Simulation summary

crystal & symmetry & theory & hole polaron level depth (ε$_{pol}$ − E$_{VBM}$) [eV] & E$_{ST}$ (hole) [eV] \\
\hline
Ti$_5$SrO$_{11}$ & P2$_1$/c & DFT (r2SCAN) & 1.82 & 0.657 \\